anatase-type TiO2 with Ti-site co-doping by 1 Y and 1 Sb per 16 formula units, relaxed to zero stress, lowest-energy configuration sampled, SG C2, axes as in ideal anatase, a ≤ b
functional: GGA-PBEsol
remark: the same calculation in PBEsol on the r2SCAN+rVV10 structure missed its lab check
optical permittivity along a: 6.30
optical permittivity along b: 6.30
optical permittivity along c: 5.80